First-principles data

## silver, (111) surface plane, 7.2 Å film
PBE+D3(BJ) results
remark: doubtful
DOS near E_F (about ±0.2 eV): 0.300 states/eV per atom